Ta2W3 in R-3m, rhombohedral, (10-11) surface plane, slab thickness = 15.0 Å | GGA-PBEsol | E_vac − E_F 3.68 eV
Zr4GaSi in P4/mcc, tetragonal, (101) surface plane, slab thickness = 4.1 Å | GGA-PBEsol | E_vac − E_F 3.76 eV
Fe2Pd6Ag, (001) film, about 8 Å thick (on the ordered crystal's own axes), with Mn for the outermost Fe | HSE | E_vac − E_F 3.93 eV
RhZn2Ga in P63/mmc, (0001) surface, 11.9 Å film | HSE (remark: doubtful) | E_vac − E_F 4.17 eV